Within DFT (PBEsol), CaAgCuSi2 [F222] is found to have a theoretical band gap of 0.00 eV.
Within SevenNet-l3i5 (machine-learned potential), lonsdaleite Ge is found to have a lowest q = 0 optical phonon frequency ν_opt (minus sign if imaginary) of 65.76 cm⁻¹.
Within G0W0+BSE, SrZnGa2O5 [C2] is found to have a refractive index at 589 nm including excitonic effects of 2.018.
Within r2SCAN+rVV10, Mo4Se3 [R-3m] is found to have an enthalpy of formation of 0.08 eV atom⁻¹.
YAuS2 [P2/m] was studied in vdW-DF2 (remark: doubtful: it relaxed to a cell whose proportions differ from the given one's by over 8%), where its enthalpy of formation equals -1.44 eV atom⁻¹.
In4Se5S [Cm] was studied in PET-OMat-S+D3(BJ) (machine-learned potential) (remark: without LO-TO splitting), where its highest Γ-point phonon frequency equals 279 cm⁻¹.
Ba2Bi2O2S3 [C2/m] (-1.5% biaxial strain in the (100) plane) was studied in optB88-vdW, where its energy relative to the unstrained structure equals 2.799 meV per atom and its avg. in-plane stress (+ = tension) equals -1.189 GPa.
Ta4AuC2As [P-6m2] was studied in r2SCAN-L, where its V/N equals 14.7 A^3/atom.
Within rev-vdW-DF2, K5H3F2 [C2/m] is found to have a CBM effective mass of 0.94 m_e.
Within r2SCAN+D3(BJ), Zn2SeCl2 [P-3m1] (remark: without LO-TO splitting) is found to have a highest Γ-point phonon frequency of 266 cm⁻¹.
SrPtWO6 [P312] was studied in TASK, where its hole eff. mass (directional harmonic avg.) equals 1.578 m_e.
Within hybrid DFT (HSE06), AcBr2I [Cmcm] (+3% uniaxial strain along [010]) is found to have a theoretical band gap of 3.78 eV.
Within rVV10, SnGeSTe [Pmn21] (remark: doubtful: two programs disagree under rVV10) is found to have a CBM effective mass of 0.44 m_e.
MgHf2C [R3m] was studied in MACE-MPA-0 (machine-learned potential), where its G_VRH equals 40.36 GPa, its Young's modulus E in the Hill approximation equals 104.1 GPa, its elastic stiffness c11 equals 182.2 GPa, its elastic stiffness c12 equals 86.54 GPa, its elastic stiffness c13 equals 32.63 GPa and its elastic stiffness c33 equals 114.0 GPa.
Co2NiSn2 [R3m] was studied in hybrid DFT (HSE06), where its lowest q = 0 optical phonon frequency ν_opt (minus sign if imaginary) equals 97.40 cm⁻¹.
Within DFT (PBEsol), Cd4S2SeTe [Cm] is found to have a bulk modulus B_0 of 52 GPa.
Within hybrid DFT (HSE06), In2Al3GaAs4P2 [Cm] (remark: without LO-TO splitting) is found to have a highest Γ-point phonon frequency of 386 cm⁻¹.
AgSnSb2 [Cmmm] was studied in hybrid DFT (HSE06), where its average electron speed at the Fermi level equals 9.216 10⁵ m/s.
Within LAK, CsYSe2 [R-3m] is found to have a CBM effective mass of 0.48 m_e.
YWF6 [Fm-3m] was studied in DFT (PBEsol), where its N(E) within ~0.2 eV of E_F equals 1.583 states/eV per atom, its G_VRH equals 24.38 GPa, its Young's modulus E in the Hill approximation equals 67.27 GPa, its elastic stiffness c11 equals 245.3 GPa, its elastic stiffness c12 equals 17.11 GPa and its elastic stiffness c44 equals 1.38 GPa.
Within hybrid DFT (HSE06), Cd5S2Se3 [R3m] (+1% biaxial strain in the (0001) plane) is found to have a theoretical min. direct gap of 1.538 eV, an energy relative to the unstrained structure of 1.581 meV per atom and an avg. in-plane stress (+ = tension) of 0.913 GPa.
CoNiIr4 [P4/mmm] was studied in DFT (r2SCAN), where its theoretical density equals 18.70 g/cm³, its ⟨d_NN⟩ equals 2.601 angstrom, its lattice parameter a equals 2.688 angstrom, its c-axis lattice parameter equals 10.90 angstrom and its mean Ir-site bond distance (CN = 12) equals 2.658 angstrom.
Within DFT (r2SCAN), TaSi4C3Ge2 [Cm] is found to have a lowest q = 0 optical phonon frequency ν_opt (minus sign if imaginary) of 21.52 cm⁻¹.
Nb3Ru [Fm-3m] was studied in hybrid DFT (HSE06), where its N(E) within ~0.2 eV of E_F equals 0.448 states/eV per atom and its average electron speed at the Fermi level equals 6.632 10⁵ m/s.